Calculated properties

the gas-phase reaction In(Me-amd) → In + Me-amd, Me-amd: N,N'-dimethylacetamidinato | ωB97M(2)//PBE0-D3(BJ) (remark: not checked against measurements; spin-orbit coupling is treated only roughly) | bond dissociation enthalpy at 298 K: 320.9 kJ/mol
a-In–Ga–Zn–O with cation ratio In:Ga:Zn = 1:3:2, O atom (bonded to 1 In and 2 Ga; 2.96 Å from the defect) at an O vacancy (charge 0; the missing O was bonded to 2 In and 1 Ga; nearest metals In at 1.6 Å, Ga at 1.9 Å, In at 2.0 Å, Ga at 3.2 Å and Ga at 3.2 Å) | HSE06 on r2SCAN geometries (remark: such values missed their lab check; a learned potential made the glass) | C_Q (e²qQ/h) of ¹⁷O: 6.00 MHz
Ge(001)-(2×1) with all other surface sites capped by Cl, reaction H* + H* → H2(g) (recombinative desorption) at the two atoms of one dimer (Ge-H and Ge-H), 2.56 nm² supercell | RPBE//r2SCAN+rVV10 (remark: r2SCAN+rVV10 missed its lab check on barriers) | E$_{a}$: 1.93 eV | reverse barrier from the adsorbed products: 1.08 eV
bare amorphous InGaZnO4, Mg atom (bonded to 2 C, and to 2 O of the surface) of intact adsorbed MgCp2, coverage 0.86 per nm² | HSE06 ΔSCF on r2SCAN+rVV10 geometries (remark: not checked against measurements; one small patch, and a learned potential made the glass; partly dissociated, with a bond stretched by over 18%; at best metastable, as a reacted form is lower) | core-level Mg 2p3/2 binding-energy shift (relative to Mg bonded to 10 C in gaseous MgCp2): -0.36 eV
ZrO$_{2}$ with an amorphous structure, reaction Zr-O + H2 → Zr-H + H-O of one molecule with one Zr-O bond, transition state at one 2.07 Å bond chosen for its low TS energy, attacked Zr coordinated by 6 O, leaving O by 3 Zr at 126° and 129° to that bond | r2SCAN+rVV10 (remark: a learned potential made the glass; other bonds change too; the attacked bond doesn't fully break; a higher saddle may lie on the way) | Bader effective charge of the Zr being attacked: 2.66 e | net atomic charge of the leaving O from Bader analysis: -1.28 e | net Bader charge on the reacting molecule's attacking H: -0.46 e | net Bader charge on the transferring H: 0.42 e
gaseous Zr(NMe2)2(OH)2 | PBE0-D3(BJ) | Zr-L bond length (L bound through N): 2.044 Å | Zr-L bond length (L bound through O): 1.946 Å | IAO atomic charge at the Zr center: 1.56 e | atoms-in-molecules (AIM) charge of the central Zr atom: 2.54 e
a-In–Ga–Zn–O with cation ratio In:Ga:Zn = 3:2:1, In atom (bonded to 5 O; 3.44 Å from the defect) at an O vacancy holding one H (charge +1; as H on metal; the missing O was bonded to 2 In, 1 Ga and 1 Zn; nearest metals Ga at 1.9 Å, Zn at 2.5 Å, In at 2.7 Å, In at 3.1 Å and In at 3.6 Å) | HSE06 on r2SCAN geometries (remark: such values missed their lab check, which had only other elements; a learned potential made the glass) | C_Q (e²qQ/h) of ¹¹⁵In: 169 MHz
a-InZnO (In:Zn = 1:3), In atom (neighbours O at 2.08, 2.12, 2.14, 2.19 and 2.28 Å; nearest metal Zn at 3.06 Å; 5.3 Å from the defect) at an O vacancy (charge +1; the missing O was bonded to 2 In and 2 Zn; nearest metals In at 2.0 Å, Zn at 2.4 Å, In at 2.5 Å, Zn at 2.7 Å and Zn at 2.8 Å) | LAK on r2SCAN geometries (remark: a learned potential made the glass; it may ionize in a larger cell; this form is never the stable one in HSE06) | integrated s spin density within the atom's PAW sphere: 0.005 electrons | p component of the local spin magnetization in the PAW sphere: 0.002 electrons | on-site d spin population (PAW sphere): 0.000 electrons
a-In–Ga–Zn–O with cation ratio In:Ga:Zn = 3:1:2, Zn atom (bonded to 4 O at 1.98 to 2.14 Å), undefected host, quenched structure no. 3 | LAK on r2SCAN geometries (remark: such values missed their lab check; a learned potential made the glass) | ⁶⁷Zn NMR quadrupolar coupling parameter C_Q: 32.0 MHz
a-InGaO (In:Ga = 3:1), In atom (bonded to 6 O; 3.58 Å from the defect) at interstitial H (charge -1; as a hydroxyl; nearest metals In at 2.6 Å, Ga at 2.8 Å, Ga at 2.8 Å, In at 2.9 Å and Ga at 3.0 Å) | DFT-r2SCAN (remark: such values missed their lab check, which had only other elements; a learned potential made the glass; it may ionize in a larger cell; metals trap two of the electrons, and in HSE06 such forms are almost never as stable as charge +1) | C_Q (e²qQ/h) of ¹¹⁵In: -273 MHz | quadrupole asymmetry parameter η: 0.47
4H-SiC, molybdenum substituting for carbon, 4H, 1×10²⁰ cm⁻³ of neutral Mo_C(h), relaxed off-center, Mo_i–V_C-like | PBEsol (partly with r2SCAN force constants) + T-matrix and Boltzmann transport (remark: the same calculation in r2SCAN missed its lab check; from a small supercell, whose images affect the defect strongly) | average inverse relaxation time for phonon-defect scattering at 2 THz (force-constant change ΔK only): 0.38 ns⁻¹ | average inverse relaxation time for phonon-defect scattering at 3 THz (force-constant change ΔK only): 2.0 ns⁻¹ | average inverse relaxation time for phonon-defect scattering at 4 THz (force-constant change ΔK only): 7.4 ns⁻¹ | average inverse relaxation time for phonon-defect scattering at 6 THz (force-constant change ΔK only): 82 ns⁻¹ | average inverse relaxation time for phonon-defect scattering at 8 THz (force-constant change ΔK only): 190 ns⁻¹ | average inverse relaxation time for phonon-defect scattering at 12 THz (force-constant change ΔK only): 160 ns⁻¹
an O vacancy with added Cl near the interface of amorphous SiO2 on amorphous InGaZnO4, 0.7 Å into the amorphous InGaZnO4 from interface 2 | DFT-r2SCAN (remark: one site in one model; a lower structure may be missing; not checked against measurements) | E$_{b}$(Cl) at E$_{F}$ = E$_{V}$ of a-InGaZnO$_{4}$ (vs. free Cl atom, E$_{b}$ > 0 means bound): 0.82 eV | detachment energy of chlorine as a free atom when the Fermi level lies at midgap of amorphous InGaZnO$_{4}$: 1.58 eV | detachment energy of chlorine as a free atom when the Fermi level lies at the conduction band edge of amorphous InGaZnO$_{4}$: 2.33 eV